The (10-10) surface of ZrTaN2 in P-3m1 (10.4 Å film) was studied in GGA-PBE (remark: doubtful: it includes the strain energy of another functional's geometry), where its surface energy equals 1.60 J/m2.